Computed values

gaseous TeH(iPr), name: hydrido(isopropyl)tellurium | G0W0@ωB97X-D3(BJ)//ωB97X-D3(BJ) | ionisation energy of occupied level 1, counted from the highest, degenerate levels grouped 8.0 eV
gaseous CuClBr, name: bromochlorocopper | G0W0@ωB97X-D3(BJ)//ωB97X-D3(BJ) (remark: not checked against measurements) | ionisation energy of occupied level 1, counted from the highest, degenerate levels grouped 10.8 eV | ionisation energy of occupied level 2, counted from the highest, degenerate levels grouped 10.9 eV | ionisation energy of occupied level 3, counted from the highest, degenerate levels grouped 11.1 eV | ionisation energy of occupied level 4, counted from the highest, degenerate levels grouped 11.4 eV | ionisation energy of occupied level 5, counted from the highest, degenerate levels grouped 11.8 eV | ionisation energy of occupied level 6, counted from the highest, degenerate levels grouped 12.1 eV
gaseous ZrF2(OH)2, name: difluorodihydroxozirconium | G0W0@ωB97X-D3(BJ)//ωB97X-D3(BJ) (remark: not checked against measurements) | ionisation energy of occupied level 1, counted from the highest, degenerate levels grouped 12.4 eV | ionisation energy of occupied level 2, counted from the highest, degenerate levels grouped 12.8 eV | ionisation energy of occupied level 3, counted from the highest, degenerate levels grouped 14.4 eV | ionisation energy of occupied level 4, counted from the highest, degenerate levels grouped 14.8 eV | ionisation energy of occupied level 5, counted from the highest, degenerate levels grouped 15.3 eV | ionisation energy of occupied level 6, counted from the highest, degenerate levels grouped 17.5 eV
gaseous SbI3, name: antimony triiodide | G0W0@ωB97X-D3(BJ)//ωB97X-D3(BJ) | ionisation energy of occupied level 1, counted from the highest, degenerate levels grouped 9.2 eV
gaseous Zr(NEtMe)3, name: tris(ethylmethylamido)zirconium | G0W0@ωB97X-D3(BJ)//ωB97X-D3(BJ) (remark: not checked against measurements) | ionisation energy of occupied level 1, counted from the highest, degenerate levels grouped 5.3 eV | ionisation energy of occupied level 2, counted from the highest, degenerate levels grouped 7.8 eV | ionisation energy of occupied level 3, counted from the highest, degenerate levels grouped 8.2 eV | ionisation energy of occupied level 4, counted from the highest, degenerate levels grouped 10.7 eV | ionisation energy of occupied level 5, counted from the highest, degenerate levels grouped 12.4 eV | ionisation energy of occupied level 6, counted from the highest, degenerate levels grouped 12.4 eV
gaseous WCl2(NH2), name: amidodichlorotungsten | G0W0@ωB97X-D3(BJ)//ωB97X-D3(BJ) (remark: not checked against measurements) | ionisation energy of occupied level 1, counted from the highest, degenerate levels grouped 7.9 eV | ionisation energy of occupied level 2, counted from the highest, degenerate levels grouped 8.5 eV | ionisation energy of occupied level 3, counted from the highest, degenerate levels grouped 9.1 eV | ionisation energy of occupied level 4, counted from the highest, degenerate levels grouped 10.9 eV | ionisation energy of occupied level 5, counted from the highest, degenerate levels grouped 11.8 eV | ionisation energy of occupied level 6, counted from the highest, degenerate levels grouped 11.9 eV
gaseous RuH(PF3), name: hydrido(trifluorophosphine)ruthenium | G0W0@ωB97X-D3(BJ)//ωB97X-D3(BJ) (remark: not checked against measurements) | ionisation energy of occupied level 1, counted from the highest, degenerate levels grouped 7.9 eV | ionisation energy of occupied level 2, counted from the highest, degenerate levels grouped 8.4 eV | ionisation energy of occupied level 3, counted from the highest, degenerate levels grouped 8.5 eV | ionisation energy of occupied level 4, counted from the highest, degenerate levels grouped 8.8 eV | ionisation energy of occupied level 5, counted from the highest, degenerate levels grouped 9.3 eV | ionisation energy of occupied level 6, counted from the highest, degenerate levels grouped 11.4 eV
gaseous FCN, name: cyanogen fluoride | G0W0@ωB97X-D3(BJ)//ωB97X-D3(BJ) | ionisation energy of occupied level 1, counted from the highest, degenerate levels grouped 13.6 eV | ionisation energy of occupied level 2, counted from the highest, degenerate levels grouped 14.6 eV | ionisation energy of occupied level 3, counted from the highest, degenerate levels grouped 19.8 eV
gaseous SeHMe, name: hydrido(methyl)selenium | G0W0@ωB97X-D3(BJ)//ωB97X-D3(BJ) | ionisation energy of occupied level 1, counted from the highest, degenerate levels grouped 8.9 eV | ionisation energy of occupied level 2, counted from the highest, degenerate levels grouped 11.7 eV | ionisation energy of occupied level 3, counted from the highest, degenerate levels grouped 13.3 eV | ionisation energy of occupied level 4, counted from the highest, degenerate levels grouped 15.2 eV
gaseous YCl3(NCMe), name: (acetonitrile)trichloroyttrium | G0W0@ωB97X-D3(BJ)//ωB97X-D3(BJ) (remark: not checked against measurements) | ionisation energy of occupied level 1, counted from the highest, degenerate levels grouped 10.8 eV | ionisation energy of occupied level 2, counted from the highest, degenerate levels grouped 11.1 eV | ionisation energy of occupied level 3, counted from the highest, degenerate levels grouped 11.6 eV | ionisation energy of occupied level 4, counted from the highest, degenerate levels grouped 12.0 eV | ionisation energy of occupied level 5, counted from the highest, degenerate levels grouped 14.8 eV | ionisation energy of occupied level 6, counted from the highest, degenerate levels grouped 16.7 eV
gaseous AlF3(C2H4), name: (ethylene)trifluoroaluminium | G0W0@ωB97X-D3(BJ)//ωB97X-D3(BJ) | ionisation energy of occupied level 1, counted from the highest, degenerate levels grouped 12.7 eV
gaseous Mg(OEt), name: ethoxomagnesium | G0W0@ωB97X-D3(BJ)//ωB97X-D3(BJ) (remark: not checked against measurements) | ionisation energy of occupied level 1, counted from the highest, degenerate levels grouped 7.6 eV | ionisation energy of occupied level 2, counted from the highest, degenerate levels grouped 9.4 eV | ionisation energy of occupied level 3, counted from the highest, degenerate levels grouped 12.8 eV | ionisation energy of occupied level 4, counted from the highest, degenerate levels grouped 13.0 eV | ionisation energy of occupied level 5, counted from the highest, degenerate levels grouped 13.7 eV | ionisation energy of occupied level 6, counted from the highest, degenerate levels grouped 15.1 eV
gaseous SnOCl2, name: dichlorooxotin | G0W0@ωB97X-D3(BJ)//ωB97X-D3(BJ) | ionisation energy of occupied level 1, counted from the highest, degenerate levels grouped 10.7 eV
gaseous AlMe3(C2H4), name: (ethylene)trimethylaluminium | G0W0@ωB97X-D3(BJ)//ωB97X-D3(BJ) | ionisation energy of occupied level 1, counted from the highest, degenerate levels grouped 9.6 eV